DFT results

Ga5N2P2As [Cm, no. 8] was studied in DFT (PBE), where its d_avg (Ga site to first-shell neighbours) equals 2.161 Å.